Calculated properties

* monoclinic Tl2GeCl4F2 in C2/m: r2SCAN r2SCAN gap without the coupling 3.42 eV
* orthorhombic Ba3GaSe4Cl in Pnma: r2SCAN r2SCAN gap without the coupling 3.25 eV
* monoclinic CaSbS2I in C2/m: r2SCAN r2SCAN gap without the coupling 1.46 eV
* monoclinic K3BrF6 in P2_1/c: r2SCAN r2SCAN gap without the coupling 3.57 eV